According to RPBE, Ag diffusion along the coincidence interface of Cu(111) with C-terminated 3C-SiC(-1-1-1) (13:9 coincidence cell, rotation angle 13.9°, SiC strained by -1.4% and -1.4%) (remark: the same calculation in r2SCAN missed its lab check; an idealized interface) has an E$_{m}$ of the Ag–vacancy complex on Cu sites, ∥ [-101] of 0.72 eV and an E$_{m}$ of the Ag–vacancy complex on Cu sites, ∥ [1-21] of 0.72 eV.